r2SCAN+rVV10 predicts that interstitial Ti (Ti(i)) in rhombohedral GeTe (remark: this charge state isn't settled) has a distance from the Ti atom to its nearest neighbour, Te (charge +2) of 2.74 Å and a distance from the Ti atom to its nearest neighbour, Te (charge +1) of 2.73 Å. DD-RSH-CAM predicts that interstitial Ti (Ti(i)) in rhombohedral Sb2Te3 [R-3m] (remark: this charge state isn't settled) has a distance from the Ti atom to its nearest neighbour, Te (charge +2) of 2.90 Å.